Computed values

- Hf1 N3 Sc3 in I4̄3m: r2SCAN net magnetization 0.00 μ_B/atom
- Al3 Ga2 I9 Se1 in P1: r2SCAN net magnetization 0.00 μ_B/atom
- Al32O47 in P1: r2SCAN net magnetization 0.00 μ_B/atom
- La1 Lu2 Sc1 Te6 in Cmc2₁: r2SCAN net magnetization 0.00 μ_B/atom
- K1 N2 Sn2 in R3̄m: r2SCAN+rVV10 net magnetization 0.00 μ_B/atom
- In1 Li1 Nb1 Rh1 in F4̄3m: r2SCAN+rVV10 net magnetization 0.00 μ_B/atom
- C8 Ti1 in P6/mmm: r2SCAN net magnetization 0.00 μ_B/atom
- cubic Li₂S: r2SCAN net magnetization 0.00 μ_B/atom